Simulation summary

At the r2SCAN level, Ba<sub>3</sub>Al<sub>4</sub>O<sub>9</sub> (space group P-1) (temperature: 300) shows a largest principal value of the lattice thermal conductivity tensor at room temperature calculated with the r²SCAN functional of 3.01 W/(m·K), a mean κ<sub>lat</sub> at room temperature with no phonon–isotope scattering (r2SCAN phonon BTE) of 2.62 W/(m·K), a four-phonon scattering fraction for heat-carrying modes at room temperature from the Boltzmann transport equation with r2SCAN of 9.4 %, a phonon MFP at 50% of cumulative κ<sub>L</sub> at room temperature from the Boltzmann transport equation with r2SCAN of 45.8 nm, a phononic thermal conductivity κ<sub>ph</sub> parallel to the crystallographic a axis at room temperature from the BTE at the r2SCAN level of 2.32 W/(m·K) and a component of the lattice thermal conductivity tensor along b at room temperature (DFT-r2SCAN, BTE) of 2.60 W/(m·K).
According to r2SCAN, Ba<sub>4</sub>AlVO<sub>8</sub> (space group Pc) (temperature: 300) has a largest principal value of the lattice thermal conductivity tensor at room temperature calculated with the r²SCAN functional of 1.11 W/(m·K), a mean κ<sub>lat</sub> at room temperature with no phonon–isotope scattering (r2SCAN phonon BTE) of 0.89 W/(m·K), a four-phonon scattering fraction for heat-carrying modes at room temperature from the Boltzmann transport equation with r2SCAN of 20.3 %, a phonon MFP at 50% of cumulative κ<sub>L</sub> at room temperature from the Boltzmann transport equation with r2SCAN of 9.3 nm, a phononic thermal conductivity κ<sub>ph</sub> parallel to the crystallographic a axis at room temperature from the BTE at the r2SCAN level of 0.80 W/(m·K) and a component of the lattice thermal conductivity tensor along b at room temperature (DFT-r2SCAN, BTE) of 1.11 W/(m·K).
At the r2SCAN level, TlAgAl2Si2O8 (space group R3) (temperature: 300) shows a largest principal value of the lattice thermal conductivity tensor at room temperature calculated with the r²SCAN functional of 1.10 W/(m·K), a mean κ<sub>lat</sub> at room temperature with no phonon–isotope scattering (r2SCAN phonon BTE) of 1.10 W/(m·K), a four-phonon scattering fraction for heat-carrying modes at room temperature from the Boltzmann transport equation with r2SCAN of 22.8 %, a phonon MFP at 50% of cumulative κ<sub>L</sub> at room temperature from the Boltzmann transport equation with r2SCAN of 5.4 nm, a phononic thermal conductivity κ<sub>ph</sub> parallel to the crystallographic a axis at room temperature from the BTE at the r2SCAN level of 1.10 W/(m·K) and a component of the lattice thermal conductivity tensor along b at room temperature (DFT-r2SCAN, BTE) of 1.10 W/(m·K).
According to r2SCAN, wolframite InTaO<sub>4</sub> (space group P2/c) has a largest principal value of the lattice thermal conductivity tensor at room temperature calculated with the r²SCAN functional of 16.04 W/(m·K).